First-principles data

Crystal  Symmetry  Case  Method  Remark  Isotropic component of the ⁹¹Zr hyperfine tensor [MHz]
monoclinic ZrO$_2$  P2$_1$/c  substitutional Ca impurity at the Zr site adjacent to an O-site vacancy (CaZr–VO), charge -1, spin 1/2, on the O site with 3 Zr at a mean 2.09 Å, about C1 symmetry, nucleus: Zr with 6 O at 2.04 to 2.26 Å, with the most spin  r2SCAN on HSE06 geometries  hardly checked against measurements for such a metal; much of the isotropic part may be the PAW potential's error; the isotropic part is numerically unsure by about 3 MHz; the orbital term is left out, and may be large; the isotropic part lacks core polarization; in a test radical the isotropic part was over 25% off the all-electron value  -94.1